First-principles data

| crystal | system | functional | remark | initial-state Bader charge of Ir (no core hole) [e] | Q_Bader of Ir (final state, incl. core-hole charge) [e] |
|---|---|---|---|---|---|
| Ir(111), with a quarter layer of O in fcc hollows (2×2) | surface Ir atom (bonded to H, O and 9 Ir, and to B of the adsorbate; 1.0 Å below the adsorbate-free surface's top heavy atom; one of 2 alike) beside intact adsorbed BH3, coverage 0.98 per nm² | r2SCAN on r2SCAN+rVV10 geometries | at best metastable, as a reacted form is lower | 0.26 | 0.09 |